Task: estimate the r2SCAN ΔSCF result for an O atom (neighbours Zn at 1.92 Å (which has 3 O), Ga at 1.92 Å (4 O), Zn at 1.99 Å (4 O); 2.44 Å from the defect) at an O vacancy holding one H (charge +1; as H on metal; the missing O was bonded to 2 Ga and 1 Zn; nearest metals Ga at 1.8 Å, Ga at 2.1 Å, Zn at 2.7 Å, In at 3.6 Å and In at 3.9 Å) in low-density amorphous InGaZnO4 (5.24 g/cm³) (remark: not checked against measurements; a learned potential made the glass; without the cell's charged background, about 0.2 eV higher per unit of positive charge).
Answer: O 1s binding energy relative to the average for oxygen in the defect-free film 0.20 eV